Compound; Space group; Case; Functional; Remark; Result
the gas-phase dissociative electron attachment e⁻ + Cr(C2Me2)(CO)4 → Cr(C2Me2)(CO)3⁻ + CO; -; C2Me2: 2-butyne; B2GP-PLYP-D3(BJ)//ωB97X-D3(BJ); "not checked against measurements; the double hybrid and the other functionals disagree; spin-contaminated"; thermochemical threshold at 0 K 0.63 eV
gaseous Te(OH)(OtBu); -; name: (tert-butoxo)(hydroxo)tellurium; B2GP-PLYP-D3(BJ)//ωB97X-D3(BJ); not checked against measurements; "vertical IP 8.01 eV; first adiabatic ionization energy 7.73 eV; adiabatic electron affinity Eea 1.07 eV; VDE of the anion 2.61 eV"
a single N adatom on monolayer 1T-HfS2; -; -; r2SCAN+rVV10; the adatom is metastable, as it's lower once it enters or rearranges the surface; "d_min(adatom–S) at the lowest-energy adsorption site 1.65 angstrom; perpendicular height over the clean surface's highest atom, in the most favorable site 0.83 angstrom; q_Bader at the most stable adsorption site -0.99 e; adatom local spin magnetic moment, magnitude, by Hirshfeld analysis at the energetically most favourable site 0.57 μB"
ordered In0.25Al0.75P; P-43m; H in an interstitial position (H_i), alloy with ordered site occupancies; G0W0@r2SCAN + r2SCAN relaxation energies; "a lower state may be missing; the host's gap may be too narrow; not converged with the cell's size; not checked against measurements"; (+1/-1) thermodynamic transition level above the valence band edge 1.47 eV